Calculated properties

NiCu₃Ga₄Al₄ intermetallic (R3̄m, no. 166) / DFT-r2SCAN / CIELAB a* − b*: 29